Simulation summary

compound & space group & system & theory & mean density of states in a window of roughly ±0.2 eV centred on EF [states/eV per atom] & spin polarization ratio near the Fermi energy [%] & max. atomic spin moment ms [Bohr magnetons] \\
\hline
TiCrS4 & P2/m & sheet, 2 layers & r²SCAN & 0.306 & 65.45 & 2.580 \\